Calculated properties

SiO2(101) (α-cristobalite, 4.9 single silanols/nm²), band of the rock of CH3 bonded to Si (the highest in wavenumber of 3 such; 3 modes per cell) at the reacting site before the step O-SiMe3* + SiH(NMe2)3 → O-SiH(NMe2)2* + SiMe3(NMe2) (earlier: SiMe3(NMe2) binds at O-H and loses NMe2 as HNMe2), A_cell = 1.6 nm² by r²SCAN+rVV10 (remark: such values missed their lab check in r2SCAN+rVV10) → intensity-weighted average harmonic wavenumber 858 1/cm, harmonic vibrational frequency upon H-to-D isotopic substitution 751 1/cm